{"compound": "trigonal As1 Sn2 Te1", "space_group": "P-3m1, No. 164", "system": "neutral tin on the arsenic site (site 1 of 2), 36-atom cell", "method": "HSE06", "D(E) averaged from about 0.4 eV below to about 0.4 eV above E_F [states/eV per atom]": 0.362}
{"compound": "tetragonal Ge2 O1 Sc4", "space_group": "I4/mmm, No. 139", "system": "indium-for-germanium substitution, 1 in 10", "method": "LDA", "D(E) averaged from about 0.4 eV below to about 0.4 eV above E_F [states/eV per atom]": 0.772}